First-principles data

Calculations on LuTiO2S [P4/mmm] with GGA-PBE yield a density of states within about 0.2 eV of the Fermi level of 0.328 states/eV per atom.

With WC, we obtain for CoAl4 [I4/m] a density of states within about 0.2 eV of the Fermi level of 0.465 states/eV per atom.